Calculated properties

formula; symmetry; case; method; remark; result
tetragonal Ba-Al compound BaAl4; I4/mmm; neutral Al vacancy (5-fold site), +1.5% biaxial strain in the (001) plane, 25-atom supercell; SCAN; -; density of states within about 0.4 eV of the Fermi level 0.316 states/eV per atom
hexagonal BP; P63/mmc; two-dimensional structure, 1 ML; PET-OMat-S (machine-learned potential); doubtful: it includes the strain energy of another functional's geometry; energy of formation 0.0 eV/atom
HfPdSi; Pnma; (001) surface, 11.3 Å film; r²SCAN; -; work function 3.9 eV
(10-10) trigonal Hf2CN surface; P-3m1; thickness t = 5.5 Å; GGA-PBEsol; -; "mean distance to the nearest neighbour 2.186 Å; distance between the film's outermost nuclei 4.103 Å; shortest distance between two atoms 2.162 Å"
(100) tetragonal ordered Ge0.5Si0.5O2 surface; P-421m; thickness t = 6.5 Å; DFT-LDA; -; electron affinity 5.8 eV
fluorite-type Al2Cu; Fm-3m; substitutional Ge on the Al site, with 6.25% germanium; GGA-PBEsol; -; density of states within about 0.4 eV of the Fermi level 0.283 states/eV per atom
TaNb2AsP2; Cm; S substituting for P (site 3 of 4), 1 in 12; MACE-MPA-0 (machine-learned potential); -; substitution energy 0.3 eV
hexagonal barium copper phosphide BaCuP; P63/mmc; substitutional Ge on the P site, 1-in-8 replacement; r²SCAN; -; density of states within about 0.4 eV of the Fermi level 0.218 states/eV per atom